Formula & System & Functional & Remark & Segregation energy from its most stable site in bulk Rh (negative if bound) (most stable site) [eV] \\
\hline
S at the Σ3 (112)[1-10] symmetric tilt grain boundary in fcc Rh & 1.41 solute atoms per nm² & r2SCAN meta-GGA & this method missed its lab check & -1.24 \\